Simulation summary

formula; system; theory; remark; final-state energy with products adsorbed, relative to reactants at infinite separation [eV]
a-Al2O3 with a surface OH coverage of 7.2 per nm²; "reaction [C4H9O3P]H* + MoO2Cl2 → [C4H9O3P]MoOCl2(OH)* at a full inhibitor layer of butylphosphonic acid (bound by BuPO3H2 + OH* → PC4H10O3* + H2O; 5.4 per nm²), 1.11 nm² supercell"; optB88-vdW//r2SCAN+rVV10; "not checked against measurements; one patch of a glass that a learned potential made; the reference layer relaxed to a lower form; the slab has a lower form"; -0.14